Simulation summary

Formula & Symmetry & Functional & ΔE (vs. I4/mmm phase) [meV atom⁻¹] \\
\hline
tantalum(V) oxide (Ta2O5) & No. 59 & DFT (PBEsol) & -149.8 \\